First-principles data

A neutral vacant hydrogen site (VH) (site 2 of 2) in BaH4O2Br2 (space group C2/c) (36-atom cell) was studied in PBE0, where its theoretical electronic gap between occupied and empty levels equals 3.329 eV, its net μ_spin per cell equals 1 μB and its largest atomic spin magnetic moment equals 0.506 μB.
Cadmium at the aluminum position (CdAl) in Sc2GaAlN4 (space group P2/m) (1 in 4) was studied in DFT-LDA (remark: doubtful: it includes the strain energy of another functional's geometry), where its substitutional energy equals 5.54 eV.
Within r2SCAN meta-GGA, a Hf2Ru(110) slab (space group P4/mmm) (9.1 Å film) is found to have a density of states N(E) averaged over approximately E_F ± 0.2 eV of 0.634 states/eV per atom.
Antimony at the magnesium position (SbMg) (site 1 of 2) in magnesium pyrosulfate (space group P-1) (16.7% Sb) was studied in HSE06 hybrid DFT, where its theoretical largest E_g near the Fermi energy equals 3.063 eV, its theoretical electronic gap between occupied and empty levels equals 2.384 eV, its net μ_spin per cell equals 1 μB and its largest atomic spin magnetic moment equals 0.299 μB.
Within TM, antimony at the sulfur position (SbS) (5-fold site) in BaLaAgS3 (space group Cmcm) (1 in 18) (remark: doubtful: it includes the strain energy of another functional's geometry) is found to have a substitutional energy of 3.09 eV.
Titanium at the bismuth position (TiBi) (3-fold site) in pilsenite (Bi4Te3) (space group R-3m) (1 in 16) was studied in r2SCAN+D3(BJ) (remark: doubtful: the moment doesn't fit the electron count, so bands are partly filled on this k-mesh), where its net μ_spin per cell equals 0.878 μB and its largest atomic spin magnetic moment equals 0.818 μB.
The (110) surface of RuIrO4 (space group I41md) (11.2 Å film) was studied in DFT-LDA, where its density of states N(E) averaged over approximately E_F ± 0.2 eV equals 0.663 states/eV per atom.
Within vdW-DF3-opt2, HfGe3Si2N8 (space group C2/m) is found to have a theoretical largest E_g near the Fermi energy of 0.999 eV and a theoretical electronic gap between occupied and empty levels of 0.999 eV.
A neutral vacant chlorine site (VCl) in potassium hexachlorocadmate (space group R-3c) (44-atom cell) was studied in r2SCAN+rVV10, where its net μ_spin per cell equals 1 μB and its largest atomic spin magnetic moment equals 0.276 μB.
a SrScSn(100) slab (space group P4/nmm) (9.5 Å film) was studied in DFT (PBEsol), where its surface energy γ equals 0.91 J/m².
Within PET-OMAD-S (machine-learned potential), the (110) surface of NbMo8 (space group I4/mmm) (20.0 Å film) is found to have a surface energy γ of 3.02 J/m².
Within r2SCAN meta-GGA, a Nb4WSi3(101) slab (space group I4/mcm) (11.2 Å film) is found to have a surface energy γ of 2.39 J/m².